| Crystal | System | Functional | Remark | C 1s BE (vs. E$_{vac}$ of the adsorbate-free surface, one-point calibration to experiment) [eV] |
|---|---|---|---|---|
| α-cristobalite SiO$_2$(101) with 4.9 Q³ silanols/nm² | C atom (in C2H7HfO3Zn; bonded to 3 H and C) of the adsorbed product of the step Hf-O-H* + ZnEt2 → Hf-O-ZnEt* + C2H6 (earlier: HfCl4 binds at O-H and loses Cl as HCl, then H2O replaces the grafted group's Cl with OH, releasing HCl (three times)), coverage 0.61 per nm² | r2SCAN ΔSCF on r2SCAN+rVV10 geometries | its lab check passed, but had no case like this; the product may have lower forms | 290.07 |